Task: estimate the r²SCAN+rVV10 result for the etch step (*Si)(*SiH)SiCl2 + HCl(g) → (*Si)SiCl3 + *SiH2 (HCl breaking the Si-Si chain bond; once the site has reacted with 1 HCl) on (110) surface of silicon with every outermost atom terminated by a single hydrogen atom (1.25 nm² slab model) (remark: this method missed its lab check on barriers).
Answer: activation barrier (from the adsorbed state) 1.58 eV, transition-state energy (relative to the separated reactants) 1.39 eV and reverse barrier 1.01 eV